Q: What does r2SCAN-D4/SMD//B3LYP-D4 give for cleavage of the Si-O bond in Si(CH2SiH3)(OH)2-OSiH3 by aqueous HF2⁻, a cluster model for low-k dielectrics and silane monolayers (microsolvated by 3 extra waters, 1 mol/L etchant, associative route) (remark: this method missed its lab check)?
A: The relative Gibbs energy of TS1 (Si-F formation, 25 °C, separated reactants taken as zero) is 46.4 kJ mol⁻¹, the Gibbs energy of the addition intermediate at 25 °C measured from the isolated reactants is 35.0 kJ mol⁻¹ and the G(TS2) − G(separated reactants) for Si–O bond breaking with H transfer at 25 °C is 51.8 kJ mol⁻¹.

Task: estimate the LC-ωPBE-D3(BJ)/SMD//B3LYP-D4 result for the aqueous oxidation of the Si-Si bond of SiF3-SiH3 (a cluster model of silicon) by H2O2 with F⁻ (3 further explicit waters, etchant at 1 mol/L, its parts already together, multistep oxidation) (remark: this method missed its lab check; no saddle was found, so a constrained structure stands in for it).
Answer: relative Gibbs energy of TS1 (Si-F formation, 25 °C, separated reactants taken as zero) 27.0 kJ mol⁻¹

Task: estimate the ωB97M-V/SMD//B3LYP-D4 result for aqueous H2O2 with F⁻ oxidizing the Ge-Ge bond of the germanium model cluster Ge(GeH3)2(OH)-GeH3 (3 extra waters included explicitly, relative to the preassociated etchant at 1 M, multistep oxidation path) (remark: this method missed its lab check; in ωB97M-V/SMD it lies below a neighboring minimum, so is no barrier from that side).
Answer: ΔG_TS1 vs. isolated reactants (Ge–O bond making plus 2 H transfers, T = 25 °C) 64.6 kJ mol⁻¹

Q: What does ωB97M-V/C-PCM//B3LYP-D4 give for Si-O bond breaking by acid hydrolysis (H3O⁺, aqueous) in the SiF3-OSi(OH)3 cluster model of SiO2 (microsolvated by 6 extra waters, 1 mol/L etchant, associative route) (remark: this method missed its lab check; no saddle was found, so a constrained structure stands in for it; probably too high, as the hydronium must stay beside the bond)?
A: The ΔG_TS1 referenced to the separate reactants (Si–O bond making and H transfer, T = 25 °C) is 39.9 kJ mol⁻¹.

Task: estimate the ωB97M-V/SMD//B3LYP-D4 result for the aqueous cleavage of the V-O bond of VO(OH)2-OVO(OH)2 (a cluster model of V2O5) by H2O2 (keeping its O-O bond) (3 further explicit waters, etchant at 1 mol/L, a path on which the metal first binds the new group) (remark: this method missed its lab check; includes the metal's uptake of water; the metal may hold too few waters; forms with a further bridge, which can be much lower, were left out).
Answer: relative Gibbs energy of TS1 (V-O formation, 25 °C, separated reactants taken as zero) 42.5 kJ mol⁻¹, Gibbs energy of the 2nd intermediate with respect to the infinitely separated reactants at 25 °C (bond retained, new group other than water coordinated to the metal) 20.3 kJ mol⁻¹ and relative Gibbs energy of the third transition state (hydrogen transfer, 25 °C, separated reactants = 0) 28.3 kJ mol⁻¹

Q: What does PBE0-D3(BJ)/SMD//B3LYP-D4 give for aqueous Si–N bond cleavage in SiF3-NHSiF3 (Si3N4 cluster model) by H2O with the assistance of H3PO4 (microsolvated by 3 extra waters, 1 mol/L etchant, associative route) (remark: this method missed its lab check; no saddle was found, so a constrained structure stands in for it)?
A: The relative Gibbs energy of TS1 (Si-O formation, 25 °C, separated reactants taken as zero) is 24.5 kJ mol⁻¹.

Task: estimate the ωB97M-V/SMD//B3LYP-D4 result for the aqueous oxidation of the Si-Si bond of SiH2(OH)-SiH3 (a cluster model of silicon) by H2O2 with F⁻ (3 further explicit waters, etchant at 1 mol/L, its parts already together, multistep oxidation) (remark: this method missed its lab check; the vibrations don't confirm a saddle).
Answer: ΔG_TS1 referenced to the separate reactants (Si–O bond making and H transfer, T = 25 °C) 51.2 kJ mol⁻¹

Q: What does LC-ωPBE-D3(BJ)/SMD//B3LYP-D4 give for the aqueous cleavage of the Si-O bond of Si(OH)3-OH by H3PO4 (1 further explicit water, etchant at 1 mol/L, associative path) (remark: this method missed its lab check; in ωB97M-V/SMD it lies below a neighboring minimum, so is no barrier from that side)?
A: The ΔG_TS1 referenced to the separate reactants (Si–O bond making and H transfer, T = 25 °C) is 46.9 kJ mol⁻¹.

Q: What does DLPNO-CCSD(T)/CBS//B3LYP-D4 plus ωB97M-V/SMD solvation give for the water-induced splitting of the Si–N linkage of SiF3-N(SiH3)2 (a molecular model of silicon nitride) in aqueous media (microsolvated with 1 extra H2O, in neat H2O, associative (via adduct)) (remark: this method missed its lab check; the vibrations don't confirm a saddle)?
A: The relative Gibbs energy of TS1 (Si-O formation, 25 °C, separated reactants taken as zero) is 31.8 kJ mol⁻¹.

Task: estimate the LC-ωPBE-D3(BJ)/SMD//B3LYP-D4 result for the reaction of HF2⁻ with SiF3-CH2F in water that breaks the Si-C bond (cluster model of an as-made or post-plasma low-k film) (microsolvated by 3 extra waters, 1 mol/L etchant, associative route) (remark: this method missed its lab check; no saddle was found, so a constrained structure stands in for it).
Answer: ΔG_TS1 referenced to the separate reactants (Si–F bond making and H transfer, T = 25 °C) 33.5 kJ mol⁻¹

Q: What does r2SCAN-D4/SMD//B3LYP-D4 give for the aqueous cleavage of the Ge-Si bond of Ge(OH)2-Si on an edge of a ten-atom cage cut from silicon and capped with H, as on a (100) face, with Si elsewhere (a cluster model of SiGe) by water (3 additional explicit water molecules, pure water, direct pathway without an adduct) (remark: this method missed its lab check; no saddle was found, so a constrained structure stands in for it)?
A: The TS1 Gibbs energy at 25 °C referenced to the separated reactants (germanium–oxygen bond formation, germanium–silicon bond cleavage and hydrogen transfer) is 121.6 kJ mol⁻¹.

Q: What does DLPNO-CCSD(T)/CBS//B3LYP-D4 plus ωB97M-V/SMD solvation give for the wet-etch reaction in which aqueous OH⁻ breaks the Si-Si bond of silicon modeled as a SiH2(SiH3)-SiH3 cluster (1 extra explicit H2O, etchant concentration 1 mol/L, stepwise via adduct) (remark: this method missed its lab check; the vibrations don't confirm a saddle; with so few waters the separated reactants lie too high, so the etchant seems too reactive)?
A: The relative Gibbs energy of TS1 (Si-O formation, 25 °C, separated reactants taken as zero) is 38.5 kJ mol⁻¹.

Task: estimate the LC-ωPBE-D3(BJ)/SMD//B3LYP-D4 result for the aqueous cleavage of the Si-Si bond of Si(OSiH3)2(SiH3)-SiH3 (a cluster model of silicon under its native oxide) by F⁻ (microsolvated by 3 extra waters, 1 mol/L etchant, associative route) (remark: this method missed its lab check; no saddle was found, so a constrained structure stands in for it; in ωB97M-V/SMD it lies below a neighboring minimum, so is no barrier from that side).
Answer: relative Gibbs energy of TS1 (Si-F formation, 25 °C, separated reactants taken as zero) 32.1 kJ mol⁻¹

Task: estimate the ωB97M-V/C-PCM//B3LYP-D4 result for the aqueous cleavage of the Si-Sn bond of SiH2(OH)-SnH3 (a cluster model of SiGeSn) by F⁻ (3 further explicit waters, etchant at 1 mol/L, associative path) (remark: this method missed its lab check; no saddle was found, so a constrained structure stands in for it).
Answer: relative Gibbs energy of TS1 (Si-F formation, 25 °C, separated reactants taken as zero) 28.9 kJ mol⁻¹

Q: What does ωB97M-V/C-PCM//B3LYP-D4 give for the wet-etch reaction in which aqueous OH⁻ breaks the Si-Si bond of silicon modeled as a Si(SiH3)F2-SiH3 cluster (without additional explicit water molecules, etchant 1 mol L⁻¹, associative route) (remark: this method missed its lab check; no saddle was found, so a constrained structure stands in for it; with so few waters the separated reactants lie too high, so the etchant seems too reactive)?
A: The relative Gibbs energy of TS1 (Si-O formation, 25 °C, separated reactants taken as zero) is 19.8 kJ mol⁻¹.

Q: What does ωB97M-V/C-PCM//B3LYP-D4 give for the aqueous cleavage of the Si-O bond of SiF3-OSi(OH)3 (a cluster model of SiO2) by F⁻ (2 further explicit waters, etchant at 1 mol/L, associative path) (remark: this method missed its lab check; no saddle was found, so a constrained structure stands in for it)?
A: The relative Gibbs energy of TS1 (Si-F formation, 25 °C, separated reactants taken as zero) is -0.4 kJ mol⁻¹.

Q: What does ωB97M-V/C-PCM//B3LYP-D4 give for the aqueous cleavage of the Si-H bond of Si(SiH3)3-H (a cluster model of silicon) by OH⁻ (no further explicit waters, etchant at 1 mol/L, associative path) (remark: this method missed its lab check; no saddle was found, so a constrained structure stands in for it; with so few waters the separated reactants lie too high, so the etchant seems too reactive)?
A: The relative Gibbs energy of TS1 (Si-O formation, 25 °C, separated reactants taken as zero) is 25.2 kJ mol⁻¹.

Task: estimate the ωB97M-V/SMD//B3LYP-D4 result for hydrolysis of Si(OH)3-OSi(CH3)3 at the Si-O bond by H2O in water (cluster model of a silylated oxide or low-k film) (extra explicit H2O: 3, medium: pure water, mechanism: associative) (remark: this method missed its lab check; in ωB97M-V/SMD it lies below a neighboring minimum, so is no barrier from that side).
Answer: ΔG_TS1 vs. isolated reactants (Si–O bond making plus 2 H transfers, T = 25 °C) 95.2 kJ mol⁻¹, ΔG of TS2 vs. separated reactants (H transfer, 25 °C) 93.9 kJ mol⁻¹ and Gibbs free energy of TS3 (Si-O bond cleavage) relative to the separated reactants at 25 °C 75.7 kJ mol⁻¹

Q: What does PBE0-D3(BJ)/SMD//B3LYP-D4 give for aqueous silicon–hydrogen bond oxidation in the SiH(SiH3)F–H cluster model of Si with H2O2 as the oxidizer (3 more waters included explicitly, 1 mol dm⁻³ etchant, oxidation proceeds stepwise) (remark: this method missed its lab check; in ωB97M-V/SMD it lies below a neighboring minimum, so is no barrier from that side)?
A: The ΔG_TS1 referenced to the separate reactants (Si–O bond making and H transfer, T = 25 °C) is 31.4 kJ mol⁻¹.

Q: What does DLPNO-CCSD(T)/CBS//B3LYP-D4 plus ωB97M-V/SMD solvation give for the aqueous oxidation of the Si-Si bond of SiF3-SiH2PH2 (a cluster model of phosphorus-doped silicon) by HO2⁻ (3 more waters included explicitly, 1 mol dm⁻³ etchant, oxidation proceeds stepwise) (remark: this method missed its lab check; no saddle was found, so a constrained structure stands in for it)?
A: The relative Gibbs energy of TS1 (Si-O formation, 25 °C, separated reactants taken as zero) is 19.5 kJ mol⁻¹.

Task: estimate the ωB97M-V/C-PCM//B3LYP-D4 result for the aqueous scission of the gallium–nitrogen bond in Ga(OH)F(H2O)-NHGa(OH)2(H2O) (a molecular model for GaN) by HF in the presence of H3O⁺ (3 extra explicit H2O, [preassociated etchant] = 1 M, via initial coordination of the entering group to the metal) (remark: this method missed its lab check; in ωB97M-V/SMD it lies below a neighboring minimum, so is no barrier from that side; includes the metal's uptake of water; the metal may hold too few waters; forms with a further bridge, which can be much lower, were left out).
Answer: relative Gibbs energy of TS1 (Ga-F formation, 25 °C, separated reactants taken as zero) -48.8 kJ mol⁻¹

Q: What does ωB97M-V/SMD//B3LYP-D4 give for the aqueous cleavage of the Si-Sb bond of SiF3-SbH2 (a cluster model of antimony-doped silicon) by F⁻ (microsolvated by 3 extra waters, 1 mol/L etchant, associative route) (remark: this method missed its lab check; no saddle was found, so a constrained structure stands in for it)?
A: The relative Gibbs energy of TS1 (Si-F formation, 25 °C, separated reactants taken as zero) is 34.2 kJ mol⁻¹.

Q: What does ωB97M-V/C-PCM//B3LYP-D4 give for Si–N bond cleavage in water of the SiON model cluster Si(OSiH3)(NH2)2–NHSiH3 by HF with added H3PO4 (microsolvated by 3 additional H2O, c(preassociated etchant) = 1 mol/L, associative path) (remark: this method missed its lab check)?
A: The relative Gibbs energy of TS1 (Si-F formation, 25 °C, separated reactants taken as zero) is 12.1 kJ mol⁻¹, the Gibbs free energy of the first intermediate (adduct) relative to the separated reactants at 25 °C is -37.4 kJ mol⁻¹, the Gibbs free energy of the second intermediate (adduct) relative to the separated reactants at 25 °C is -62.6 kJ mol⁻¹, the TS3 free energy referenced to the free reactants (Si-O bond making, 25 °C) is -24.2 kJ mol⁻¹, the free energy of adduct intermediate IM3 with respect to the isolated reactants at 25 °C is -53.0 kJ mol⁻¹ and the ΔG_TS4 relative to the sum of the isolated reactants (transfer of 2 H, T = 25 °C) is -42.4 kJ mol⁻¹.

Q: What does PBE0-D3(BJ)/SMD//B3LYP-D4 give for the aqueous cleavage of the Si-P bond of SiF3-PH2 (a cluster model of phosphorus-doped silicon) by HF2⁻ (3 further explicit waters, etchant at 1 mol/L, associative path) (remark: this method missed its lab check; no saddle was found, so a constrained structure stands in for it; in ωB97M-V/SMD it lies below a neighboring minimum, so is no barrier from that side)?
A: The relative Gibbs energy of TS1 (Si-F formation, 25 °C, separated reactants taken as zero) is 32.2 kJ mol⁻¹.